Calculated properties

Task: estimate the PET-OMAD-S (machine-learned potential) result for Tl2SCl6 in Fm-3m.
Answer: cell volume per atom 25 A^3/atom

Q: What does WC give for Mn₂CdNAs in Cmcm, #63?
A: The density of states within about 0.2 eV of the Fermi energy is 0.411 states/eV per atom and the largest atomic spin magnetic moment is 2.199 Bohr magnetons.